Relaxed structures from a DFT study of these cases:
- an N vacancy with added H near the interface of Al2O3 on GaN(0001)
- an N vacancy near the interface of Al2O3 on GaN(0001)

They can include metastable forms and reference structures, such as a clean host or a free molecule. Learned potentials proposed many of the starting structures, and made any amorphous part.

A periodic cell (Al52Ga75H5N74O79, charge +1, net moment 1 μB), relaxed in HSE06:
285
Lattice="11.4785 0 0 -0.4415 11.47 0 -0.3313 -0.3754 23.6772" pbc="T T T"
N 0.792 10.115 0.041
N 8.701 2.524 0.126
N 2.519 4.008 0.07
N 10.975 4.795 0.133
N 6.535 0.173 0.235
N 0.306 1.708 0.204
N 4.7 6.275 0.187
N 6.964 8.511 0.174
N 3.901 9.373 0.188
N 1.666 7.079 0.263
N 10.069 7.882 0.311
N 9.139 10.906 0.287
H 7.233 5.352 0.384
Ga 5.127 1.466 0.679
Ga 2.138 2.204 0.706
Ga 2.539 10.641 0.747
Ga 10.463 3.043 0.798
Ga 7.248 3.655 0.769
Ga 4.285 4.467 0.764
Ga 1.24 5.252 0.812
Ga 3.445 7.597 0.834
Ga 5.66 9.833 0.836
Ga 10.956 11.353 0.807
Ga 8.291 0.745 0.86
Ga 9.65 6.055 0.873
Ga 6.423 6.801 0.885
Ga 0.355 8.397 0.854
Ga 8.687 9.092 0.91
N 5.184 1.455 2.666
N 2.11 2.213 2.675
N 10.499 2.991 2.739
N 7.392 3.742 2.707
N 4.306 4.499 2.721
N 2.544 10.635 2.71
N 10.951 11.387 2.745
N 8.286 0.711 2.781
N 1.236 5.275 2.751
N 9.648 6.043 2.821
N 6.523 6.8 2.787
N 3.436 7.575 2.767
N 0.361 8.351 2.784
N 8.723 9.106 2.825
N 5.651 9.864 2.767
Ga 6.506 0.198 3.378
Ga 3.429 0.947 3.352
Ga 0.353 1.708 3.37
Ga 8.735 2.493 3.398
Ga 5.624 3.223 3.365
Ga 2.546 3.983 3.376
Ga 10.962 4.758 3.424
Ga 7.863 5.518 3.385
Ga 4.741 6.277 3.397
Ga 1.671 7.057 3.413
Ga 10.072 7.836 3.43
Ga 6.961 8.595 3.439
Ga 3.868 9.37 3.386
Ga 0.8 10.132 3.416
Ga 9.18 10.902 3.413
N 6.519 0.19 5.321
N 3.426 0.945 5.306
N 0.349 1.701 5.323
N 8.742 2.48 5.34
N 5.644 3.232 5.309
N 2.542 3.99 5.328
N 7.853 5.526 5.326
N 4.757 6.296 5.333
N 3.869 9.365 5.331
N 10.952 4.754 5.366
N 1.666 7.051 5.354
N 10.067 7.826 5.368
N 6.969 8.599 5.367
N 0.787 10.117 5.354
N 9.185 10.893 5.354
Ga 4.313 4.504 5.946
Ga -0.086 -0.075 6.003
Ga 8.289 0.689 5.975
Ga 5.187 1.452 5.961
Ga 2.105 2.207 5.983
Ga 10.514 2.968 5.996
Ga 7.409 3.747 5.967
Ga 1.232 5.269 6.007
Ga 9.618 6.035 5.98
Ga 6.533 6.803 5.967
Ga 3.432 7.578 5.969
Ga 0.352 8.334 6.006
Ga 8.748 9.107 5.997
Ga 5.634 9.88 5.975
Ga 2.547 10.639 5.984
N 8.295 0.676 7.921
N 5.178 1.454 7.901
N 2.099 2.204 7.938
N 10.523 2.957 7.948
N 7.416 3.746 7.909
N 4.316 4.516 7.881
N 9.611 6.028 7.925
N 6.544 6.82 7.904
N 3.43 7.581 7.911
N 8.767 9.1 7.938
N 5.634 9.888 7.915
N 2.536 10.634 7.928
N -0.072 -0.09 7.954
N 1.223 5.266 7.97
N 0.353 8.32 7.952
Ga 8.741 2.459 8.543
Ga 5.637 3.238 8.51
Ga 2.574 3.981 8.549
Ga 4.771 6.305 8.497
Ga 6.98 8.623 8.524
Ga 3.866 9.371 8.548
Ga 6.516 0.208 8.563
Ga 3.425 0.935 8.586
Ga 0.352 1.673 8.633
Ga 10.909 4.754 8.584
Ga 7.847 5.535 8.563
Ga 1.682 7.062 8.585
Ga 10.07 7.796 8.591
Ga 0.793 10.091 8.621
Ga 9.198 10.889 8.588
N 5.633 3.256 10.433
N 4.786 6.323 10.417
N 6.494 0.253 10.507
N 3.4 0.928 10.536
N 8.746 2.463 10.474
N 2.605 3.977 10.505
N 7.817 5.538 10.521
N 10.074 7.76 10.541
N 6.993 8.671 10.453
N 3.857 9.381 10.484
N 9.221 10.895 10.533
N 0.348 1.638 10.624
N 10.882 4.75 10.555
N 1.704 7.034 10.563
N 0.806 10.024 10.582
Ga 7.395 3.724 11.043
Ga 1.231 5.22 10.998
Ga 10.481 2.934 11.135
Ga 4.38 4.559 11.069
Ga 6.516 6.875 11.07
Ga 3.496 7.593 11.085
Ga 8.778 9.116 11.09
Ga 5.637 9.928 11.063
Ga 8.286 0.683 11.171
Ga 5.149 1.52 11.16
Ga 2.125 2.215 11.195
Ga 0.344 8.241 11.25
Ga 2.542 10.617 11.208
Ga 9.54 6.027 11.265
Ga -0.505 11.275 11.301
H 8.331 0.656 12.713
O 1.122 5.027 12.828
O 6.59 7.39 12.835
O 4.79 1.915 12.936
O 7.315 3.356 12.86
O 4.777 4.773 12.917
O 3.896 7.513 12.885
O 9.083 8.971 12.92
O 5.339 10.001 12.877
O 1.83 2.446 13.034
O 10.404 2.999 13.071
O 9.041 6.147 13.124
O -0.24 10.71 13.1
O 2.562 10.835 13.094
O 0.238 7.854 13.158
Al 5.602 3.287 13.722
Al 8.149 7.68 13.652
Al 0.518 3.589 13.774
Al 5.304 8.391 13.8
Al 8.729 2.884 13.859
Al 4.05 6.077 13.905
Al 0.86 6.38 13.921
Al 4.17 10.897 13.934
Al 10.578 9.201 14.061
Al 1.139 11.124 14.308
Al 2.837 2.373 14.503
O 8.67 1.329 14.761
O -0.271 5.232 14.802
O 2.448 6.199 14.751
O 6.976 8.625 14.846
Al 9.359 5.74 14.888
O 5.539 0.461 15.014
O 4.107 3.56 14.968
O 4.259 9.423 14.971
O 8.968 4.028 15.134
O 5.09 6.867 15.064
O 9.659 7.632 15.089
O 3.05 0.735 15.223
O 0.438 0.774 15.191
O 6.655 2.954 15.197
O 0.722 9.614 15.235
O 9.458 10.248 15.218
Al 10.164 0.501 15.367
O 1.358 3.142 15.351
Al 7.03 1.164 15.583
O 7.543 5.951 15.663
Al 7.973 9.642 15.925
Al 6.513 7.33 16.113
Al 7.463 4.214 16.221
Al 4.507 0.833 16.492
Al 2.442 6.499 16.495
Al 0.636 1.978 16.635
Al -0.111 5.06 16.593
O 7.258 11.086 16.551
Al 4.295 3.94 16.675
Al 4.086 9.161 16.657
O 10.347 1.442 16.844
O 9.769 5.825 16.902
O 0.766 6.508 16.879
O 2.606 8.218 16.857
Al 0.987 9.083 16.885
Al 9.632 7.619 16.986
O 7.985 8.282 17.072
O 6.151 1.429 17.203
O 3.81 2.357 17.282
O 5.885 4.5 17.263
O 3.217 5.199 17.408
O 5.344 8.063 17.356
O 10.775 8.901 17.435
O 0.015 3.567 17.506
O 3.983 10.749 17.469
O 8.512 3.808 17.712
Al 9.543 2.439 18.011
Al 7.138 0.342 18.068
O 1.516 1.417 18.151
O 1.546 9.85 18.482
Al 9.1 5.361 18.565
O 8.485 1.17 18.749
Al 3.239 2.305 18.947
Al 5.826 4.634 19.03
O 9.682 7.191 18.962
Al 5.073 7.686 19.064
Al 10.278 9.33 19.101
Al 1.528 -0.026 19.217
O 5.91 10.769 19.258
O -0.642 11.044 19.31
Al 0.288 3.481 19.381
O 2.118 3.683 19.375
O 10.675 4.958 19.435
Al 2.923 5.318 19.375
O 4.652 6.01 19.391
O 3.741 8.806 19.447
O 8.685 10.115 19.402
Al 4.085 10.648 19.361
O 10.527 2.217 19.507
O 7.483 5.239 19.495
O 1.659 6.635 19.472
O 3.389 0.6 19.606
Al 9.843 0.513 19.696
O 4.797 3.316 19.667
Al 1.927 8.441 19.656
Al -0.223 6.666 19.802
Al 7.112 9.665 19.885
O 6.502 8.065 19.966
O 0.088 8.499 20.076
O 1.57 -0.283 21.137
Al 7.609 5.157 21.248
O 6.713 2.117 21.322
O 0.51 3.653 21.313
O 3.088 5.121 21.304
O 3.968 10.623 21.329
O 9.283 0.646 21.431
O 3.4 2.291 21.541
Al 5.223 2.965 21.53
O 10.751 6.324 21.546
O 2.018 8.649 21.475
O 8.887 3.933 21.602
O 5.892 4.814 21.617
Al 3.156 0.46 21.671
O 7.242 9.714 21.661
O 7.988 6.82 21.792
O 4.819 7.637 21.761
O 10.011 9.25 21.761
Al 0.463 9.595 21.774
Al 8.305 2.157 21.914
Al 2.224 3.647 21.851
Al 10.587 4.547 21.939
Al 6.613 8.036 21.912
Al 4.495 5.895 22.01
Al 3.647 9.005 22.006
Al 8.754 10.474 22.145
Al 9.614 7.513 22.172
H 6.231 -0.235 22.893
H -0.047 1.316 22.863
H 1.335 6.736 22.922
N 3.072 0.52 23.648
N 5.218 2.851 23.648

A periodic cell (Al52Ga75H5N74O79), relaxed in HSE06:
285
Lattice="11.4785 0 0 -0.4415 11.47 0 -0.3313 -0.3754 23.6772" pbc="T T T"
N 0.793 10.104 0.04
N 8.752 2.43 0.101
N 2.497 4.042 0.091
N 6.533 0.185 0.24
N 0.325 1.727 0.205
N 10.832 4.856 0.168
N 4.873 6.265 0.212
N 6.977 8.587 0.175
N 3.91 9.366 0.195
N 1.711 7.073 0.27
N 10.06 7.872 0.317
N 9.167 10.906 0.28
Ga 7.315 3.658 0.591
Ga 5.133 1.478 0.676
Ga 2.15 2.22 0.709
Ga 2.543 10.63 0.747
Ga 10.452 3.047 0.791
Ga 4.306 4.494 0.765
Ga 1.166 5.274 0.814
Ga 3.536 7.563 0.835
Ga 0.357 8.373 0.846
Ga 5.67 9.838 0.839
Ga 10.971 11.364 0.801
Ga 8.303 0.722 0.856
Ga 9.386 6.128 0.925
Ga 6.762 6.774 0.903
Ga 8.699 9.119 0.904
N 7.397 3.775 2.611
N 5.184 1.467 2.664
N 2.111 2.223 2.679
N 10.499 3 2.736
N 4.302 4.516 2.724
N 2.544 10.642 2.712
N 10.956 11.398 2.744
N 8.287 0.717 2.781
N 1.222 5.284 2.753
N 6.513 6.837 2.847
N 3.438 7.58 2.768
N 0.359 8.357 2.782
N 8.726 9.122 2.829
N 5.648 9.882 2.776
N 9.633 6.055 2.861
Ga 3.431 0.958 3.346
Ga 5.643 3.246 3.319
Ga 6.505 0.211 3.373
Ga 0.351 1.721 3.365
Ga 8.719 2.517 3.36
Ga 2.545 3.998 3.365
Ga 10.947 4.774 3.417
Ga 7.84 5.534 3.388
Ga 4.754 6.296 3.39
Ga 1.672 7.065 3.402
Ga 10.069 7.846 3.434
Ga 3.87 9.376 3.381
Ga 0.8 10.137 3.409
Ga 9.183 10.914 3.412
Ga 6.958 8.614 3.451
N 6.517 0.202 5.322
N 3.424 0.954 5.306
N 0.346 1.71 5.322
N 8.734 2.493 5.32
N 5.648 3.244 5.285
N 2.54 4 5.325
N 7.846 5.528 5.34
N 4.751 6.305 5.341
N 3.867 9.373 5.333
N 10.948 4.762 5.368
N 1.663 7.059 5.352
N 10.065 7.838 5.377
N 6.97 8.618 5.386
N 0.786 10.125 5.353
N 9.186 10.906 5.358
Ga 5.187 1.469 5.947
Ga 4.315 4.512 5.933
Ga -0.086 -0.065 6
Ga 8.287 0.704 5.965
Ga 2.103 2.218 5.977
Ga 10.506 2.978 5.984
Ga 7.404 3.754 5.965
Ga 1.229 5.276 6.001
Ga 9.612 6.042 5.975
Ga 6.528 6.814 5.961
Ga 3.429 7.584 5.966
Ga 0.35 8.341 6.003
Ga 8.748 9.12 6.001
Ga 5.631 9.894 5.975
Ga 2.546 10.647 5.979
N 8.293 0.685 7.919
N 5.175 1.465 7.896
N 2.096 2.212 7.938
N 10.517 2.962 7.945
N 7.412 3.75 7.912
N 4.315 4.52 7.877
N 9.608 6.034 7.927
N 6.541 6.828 7.907
N 3.426 7.587 7.914
N 8.765 9.108 7.946
N 5.63 9.899 7.919
N 2.533 10.641 7.928
N -0.074 -0.084 7.955
N 1.22 5.272 7.971
N 0.351 8.325 7.954
Ga 8.737 2.466 8.545
Ga 5.633 3.244 8.512
Ga 2.573 3.989 8.545
Ga 4.769 6.31 8.493
Ga 6.976 8.631 8.524
Ga 3.863 9.377 8.546
Ga 6.512 0.218 8.56
Ga 3.423 0.943 8.581
Ga 0.348 1.681 8.63
Ga 10.905 4.759 8.581
Ga 7.842 5.541 8.562
Ga 1.679 7.067 8.585
Ga 10.067 7.801 8.591
Ga 0.791 10.097 8.618
Ga 9.194 10.897 8.588
N 5.629 3.26 10.438
N 4.782 6.327 10.417
N 6.489 0.261 10.509
N 3.399 0.932 10.535
N 8.742 2.468 10.479
N 2.602 3.983 10.505
N 7.813 5.542 10.524
N 10.07 7.763 10.544
N 6.987 8.679 10.456
N 3.854 9.384 10.483
N 9.217 10.899 10.535
N 0.344 1.642 10.624
N 10.877 4.753 10.556
N 1.7 7.036 10.568
N 0.802 10.026 10.581
Ga 1.225 5.222 11.004
Ga 10.478 2.937 11.142
Ga 7.391 3.728 11.051
Ga 4.377 4.564 11.073
Ga 6.512 6.881 11.071
Ga 3.493 7.596 11.086
Ga 8.774 9.119 11.093
Ga 5.63 9.935 11.068
Ga 8.282 0.687 11.173
Ga 5.143 1.526 11.167
Ga 2.122 2.219 11.191
Ga 2.539 10.619 11.204
Ga 9.535 6.029 11.269
Ga 0.34 8.242 11.254
Ga -0.508 11.277 11.301
H 8.324 0.662 12.714
O 1.104 5.023 12.834
O 6.587 7.396 12.837
O 4.78 1.926 12.947
O 7.313 3.357 12.869
O 4.775 4.777 12.921
O 3.896 7.519 12.885
O 9.08 8.966 12.922
O 5.327 10.012 12.882
O 1.841 2.447 13.03
O 10.404 2.997 13.08
O 9.036 6.141 13.132
O -0.243 10.702 13.098
O 2.554 10.824 13.086
O 0.23 7.845 13.161
Al 5.604 3.293 13.74
Al 8.146 7.677 13.659
Al 0.525 3.579 13.783
Al 5.3 8.402 13.806
Al 8.727 2.889 13.875
Al 4.049 6.083 13.907
Al 0.848 6.372 13.934
Al 4.155 10.911 13.949
Al 10.576 9.194 14.066
Al 1.139 11.109 14.307
Al 2.862 2.367 14.495
O 2.446 6.195 14.744
O 8.675 1.328 14.764
O -0.275 5.225 14.825
O 6.974 8.627 14.85
Al 9.349 5.737 14.903
O 5.554 0.466 15.016
O 4.126 3.562 14.982
O 4.257 9.431 14.979
O 5.087 6.874 15.065
O 9.646 7.627 15.095
O 3.077 0.712 15.196
O 0.447 0.762 15.19
O 6.662 2.958 15.215
O 8.964 4.028 15.152
O 0.717 9.597 15.233
O 9.457 10.245 15.217
O 1.379 3.12 15.342
Al 10.171 0.497 15.368
Al 7.041 1.166 15.597
O 7.531 5.946 15.673
Al 7.974 9.64 15.931
Al 6.508 7.33 16.121
Al 7.459 4.214 16.263
Al 4.522 0.828 16.499
Al 2.444 6.489 16.49
Al 0.648 1.977 16.633
Al -0.129 5.08 16.625
O 7.268 11.086 16.556
Al 4.318 3.935 16.703
Al 4.087 9.161 16.666
O 10.356 1.445 16.835
O 2.616 8.207 16.848
O 9.75 5.83 16.931
O 0.758 6.54 16.854
Al 0.981 9.044 16.883
Al 9.619 7.615 17.004
O 7.976 8.28 17.075
O 6.161 1.422 17.215
O 3.807 2.341 17.267
O 5.898 4.492 17.328
O 3.2 5.181 17.393
O 5.347 8.067 17.36
O 10.768 8.892 17.435
O 0.031 3.566 17.495
O 3.991 10.75 17.474
O 8.527 3.806 17.729
Al 9.563 2.44 18.015
Al 7.153 0.336 18.081
O 1.53 1.394 18.134
O 1.551 9.83 18.469
Al 9.083 5.353 18.624
O 8.502 1.171 18.746
Al 3.236 2.296 18.938
O 9.68 7.211 18.988
Al 5.823 4.629 19.134
Al 5.073 7.678 19.07
Al 10.273 9.301 19.111
Al 1.534 -0.045 19.207
O 5.921 10.76 19.264
O -0.633 11.018 19.3
Al 0.291 3.488 19.391
O 2.112 3.679 19.372
O 10.711 4.977 19.397
Al 2.915 5.315 19.381
O 4.62 6.014 19.36
O 3.75 8.81 19.442
O 8.683 10.105 19.366
Al 4.095 10.647 19.372
O 10.568 2.194 19.488
O 1.66 6.637 19.458
O 3.386 0.59 19.607
O 4.758 3.266 19.64
O 7.508 5.188 19.579
Al 9.861 0.495 19.679
Al 1.939 8.438 19.657
Al -0.216 6.668 19.815
Al 7.123 9.639 19.877
O 6.513 8.04 19.961
O 0.105 8.496 20.081
O 1.569 -0.301 21.134
O 6.733 2.155 21.315
O 0.514 3.664 21.332
O 3.061 5.146 21.323
O 3.969 10.623 21.335
O 9.3 0.61 21.402
O 5.776 4.789 21.434
Al 7.586 4.996 21.38
Al 5.201 2.949 21.519
O 9.01 3.826 21.475
O 10.751 6.31 21.547
O 2.033 8.641 21.476
O 3.374 2.288 21.552
O 7.263 9.69 21.643
Al 3.144 0.454 21.678
O 10.008 9.216 21.749
O 7.971 6.741 21.833
O 4.823 7.634 21.755
Al 0.466 9.574 21.773
Al 8.346 2.132 21.89
Al 2.22 3.662 21.874
Al 6.627 8.011 21.929
Al 10.585 4.537 21.966
Al 4.497 5.893 22.028
Al 3.659 9.001 22.016
Al 8.767 10.454 22.14
Al 9.591 7.478 22.179
H 6.232 -0.232 22.899
H -0.033 1.332 22.864
H 1.376 6.731 22.929
H 7.363 4.321 23.049
N 5.203 2.855 23.633
N 3.071 0.518 23.655

A periodic cell (Al52Ga75H5N74O79), relaxed in HSE06:
285
Lattice="11.4785 0 0 -0.4415 11.47 0 -0.3313 -0.3754 23.6772" pbc="T T T"
N 0.799 10.122 0.046
N 2.53 3.988 0.065
N 11.041 4.758 0.134
N 6.538 0.15 0.247
N 0.307 1.695 0.209
N 8.675 2.59 0.152
N 4.68 6.262 0.196
N 6.968 8.428 0.189
N 3.906 9.368 0.196
N 1.672 7.077 0.271
N 10.087 7.908 0.298
N 9.123 10.918 0.302
Ga 5.157 1.476 0.674
Ga 2.14 2.192 0.702
Ga 2.553 10.643 0.749
Ga 10.454 3.028 0.796
Ga 7.222 3.954 0.774
Ga 4.288 4.459 0.761
Ga 1.276 5.24 0.814
Ga 9.753 6.064 0.78
Ga 3.468 7.586 0.839
Ga 5.686 9.777 0.837
Ga 10.946 11.346 0.81
Ga 8.274 0.8 0.859
Ga 6.528 6.53 0.875
Ga 0.369 8.404 0.851
Ga 8.663 9.083 0.899
N 5.175 1.448 2.667
N 2.102 2.205 2.675
N 10.491 2.978 2.742
N 4.294 4.489 2.728
N 9.6 6.021 2.716
N 2.535 10.628 2.714
N 8.28 0.704 2.785
N 7.38 3.72 2.764
N 1.227 5.269 2.755
N 6.499 6.804 2.828
N 3.424 7.571 2.775
N 0.349 8.34 2.783
N 8.709 9.097 2.819
N 5.643 9.858 2.771
N 10.945 11.379 2.75
Ga 3.424 0.941 3.347
Ga 6.499 0.191 3.368
Ga 0.345 1.702 3.366
Ga 8.717 2.486 3.398
Ga 5.62 3.213 3.366
Ga 2.539 3.975 3.375
Ga 10.935 4.755 3.389
Ga 7.824 5.506 3.379
Ga 4.736 6.274 3.394
Ga 1.664 7.051 3.408
Ga 10.048 7.813 3.39
Ga 6.943 8.577 3.431
Ga 3.864 9.363 3.382
Ga 0.79 10.122 3.412
Ga 9.167 10.891 3.4
N 6.51 0.185 5.321
N 3.416 0.937 5.307
N 0.341 1.694 5.324
N 5.627 3.224 5.322
N 2.529 3.982 5.332
N 10.934 4.755 5.341
N 7.849 5.521 5.333
N 4.74 6.288 5.343
N 10.055 7.807 5.34
N 3.859 9.359 5.333
N 9.177 10.883 5.35
N 8.737 2.468 5.351
N 1.655 7.044 5.354
N 6.96 8.596 5.372
N 0.777 10.109 5.354
Ga 4.301 4.498 5.947
Ga 11.382 -0.082 5.995
Ga 8.281 0.679 5.969
Ga 5.177 1.445 5.959
Ga 2.096 2.199 5.98
Ga 10.504 2.966 5.984
Ga 7.399 3.739 5.957
Ga 1.216 5.262 5.993
Ga 9.605 6.027 5.977
Ga 6.522 6.798 5.955
Ga 3.421 7.571 5.966
Ga 0.335 8.323 5.99
Ga 8.74 9.094 5.98
Ga 5.626 9.875 5.969
Ga 2.538 10.631 5.98
N 8.287 0.667 7.921
N 5.168 1.447 7.904
N 2.09 2.198 7.94
N 10.516 2.953 7.944
N 7.405 3.74 7.908
N 4.303 4.51 7.886
N 9.603 6.022 7.924
N 6.533 6.813 7.902
N 3.419 7.576 7.914
N 0.34 8.313 7.943
N 8.761 9.09 7.93
N 5.624 9.882 7.915
N 2.526 10.628 7.927
N -0.081 -0.096 7.951
N 1.21 5.26 7.964
Ga 8.731 2.454 8.534
Ga 5.627 3.232 8.507
Ga 2.562 3.976 8.546
Ga 4.762 6.299 8.494
Ga 6.972 8.616 8.515
Ga 3.857 9.366 8.545
Ga 6.507 0.201 8.559
Ga 3.415 0.929 8.585
Ga 0.342 1.667 8.628
Ga 10.899 4.748 8.581
Ga 7.836 5.528 8.557
Ga 1.669 7.056 8.576
Ga 10.061 7.789 8.587
Ga 0.784 10.084 8.613
Ga 9.189 10.879 8.579
N 5.623 3.253 10.433
N 4.777 6.317 10.418
N 6.984 8.667 10.448
N 6.486 0.248 10.505
N 3.392 0.923 10.538
N 8.736 2.458 10.47
N 2.594 3.973 10.504
N 7.809 5.533 10.519
N 10.066 7.754 10.539
N 3.848 9.378 10.485
N 9.214 10.886 10.526
N 0.339 1.633 10.623
N 10.872 4.744 10.554
N 1.694 7.029 10.559
N 0.8 10.018 10.578
Ga 7.385 3.718 11.041
Ga 1.22 5.215 10.998
Ga 10.47 2.928 11.134
Ga 4.37 4.554 11.072
Ga 6.508 6.871 11.066
Ga 3.486 7.588 11.081
Ga 8.769 9.109 11.087
Ga 5.628 9.923 11.061
Ga 8.279 0.677 11.163
Ga 5.143 1.516 11.159
Ga 2.116 2.211 11.195
Ga 0.336 8.236 11.249
Ga 2.534 10.614 11.21
Ga 9.53 6.021 11.265
Ga -0.514 11.267 11.294
H 8.329 0.652 12.703
O 1.109 5.025 12.828
O 6.584 7.389 12.831
O 4.794 1.906 12.937
O 7.303 3.359 12.86
O 4.751 4.761 12.927
O 3.887 7.513 12.882
O 9.075 8.964 12.916
O 5.332 10.002 12.877
O 1.828 2.447 13.034
O 10.391 2.997 13.069
O 9.035 6.142 13.126
O -0.246 10.697 13.089
O 2.554 10.84 13.099
O 0.232 7.849 13.157
Al 5.591 3.28 13.733
Al 8.142 7.675 13.654
Al 0.505 3.586 13.774
Al 5.299 8.39 13.801
Al 8.713 2.886 13.862
Al 4.038 6.08 13.906
Al 0.849 6.375 13.924
Al 4.166 10.899 13.938
Al 10.569 9.196 14.063
Al 1.124 11.127 14.305
Al 2.82 2.377 14.517
O 8.646 1.322 14.744
O -0.279 5.229 14.804
O 2.438 6.198 14.752
O 6.97 8.623 14.844
Al 9.351 5.739 14.897
O 5.519 0.467 15.026
O 4.107 3.539 14.996
O 4.255 9.422 14.97
O 8.963 4.024 15.138
O 5.087 6.866 15.055
O 9.655 7.632 15.089
O 3.031 0.745 15.24
O 0.412 0.781 15.159
O 6.653 2.957 15.202
O 0.707 9.621 15.235
O 9.444 10.247 15.208
O 1.345 3.142 15.345
Al 10.142 0.502 15.353
Al 7.017 1.162 15.588
O 7.532 5.946 15.657
Al 7.967 9.638 15.93
Al 6.507 7.327 16.114
Al 7.463 4.212 16.237
Al 4.489 0.843 16.516
Al 2.432 6.5 16.498
Al 0.62 1.963 16.626
Al -0.122 5.054 16.599
O 7.252 11.083 16.551
Al 4.302 3.937 16.707
Al 4.075 9.161 16.657
O 10.32 1.449 16.818
O 2.589 8.224 16.842
O 9.757 5.82 16.898
O 0.757 6.5 16.883
Al 0.975 9.099 16.891
Al 9.63 7.614 17.001
O 7.978 8.271 17.067
O 6.152 1.429 17.209
O 3.821 2.362 17.345
O 5.899 4.498 17.294
O 5.332 8.058 17.347
O 3.226 5.213 17.406
O 10.763 8.911 17.437
O 0.013 3.555 17.493
O 3.978 10.747 17.467
O 8.516 3.806 17.721
Al 9.552 2.438 18.017
Al 7.145 0.345 18.074
O 1.461 1.373 18.106
O 1.538 9.851 18.484
Al 9.112 5.353 18.585
O 8.494 1.169 18.753
O 9.694 7.186 18.952
Al 3.376 2.346 19.062
Al 5.878 4.651 19.073
Al 5.067 7.689 19.062
Al 10.268 9.326 19.116
Al 1.519 -0.013 19.201
O 5.902 10.786 19.261
O -0.648 11.031 19.337
Al 0.321 3.462 19.363
O 2.159 3.676 19.361
O 10.716 4.957 19.403
Al 2.939 5.327 19.382
O 4.671 6.008 19.387
O 3.73 8.805 19.428
O 8.671 10.112 19.4
Al 4.082 10.644 19.362
O 10.55 2.208 19.497
O 7.526 5.239 19.542
O 1.674 6.638 19.475
O 3.395 0.601 19.593
Al 9.847 0.517 19.713
O 4.865 3.323 19.711
Al 1.922 8.447 19.662
Al -0.211 6.657 19.801
Al 7.099 9.684 19.907
O 6.477 8.097 19.958
O 0.086 8.487 20.075
O 1.576 -0.271 21.133
O 6.726 2.085 21.337
O 0.541 3.651 21.291
O 3.118 5.114 21.299
Al 7.687 5.187 21.327
O 3.963 10.614 21.323
O 9.29 0.651 21.445
O 3.406 2.286 21.496
O 8.951 3.876 21.522
O 10.75 6.307 21.541
O 2.015 8.661 21.477
Al 5.273 2.971 21.603
O 5.943 4.837 21.643
Al 3.161 0.456 21.675
O 8.021 6.925 21.682
O 7.228 9.734 21.678
O 4.814 7.639 21.758
O 10.023 9.279 21.757
Al 0.465 9.616 21.78
Al 8.311 2.168 21.945
Al 2.244 3.646 21.851
Al 10.61 4.519 21.939
Al 6.613 8.043 21.931
Al 4.516 5.895 22.038
Al 3.646 9 22.018
Al 9.63 7.534 22.154
Al 8.747 10.485 22.163
H 6.242 -0.253 22.906
H -0.051 1.301 22.867
H 1.347 6.732 22.931
H 8.405 5.34 23.296
N 3.085 0.52 23.646
N 5.223 2.854 23.641
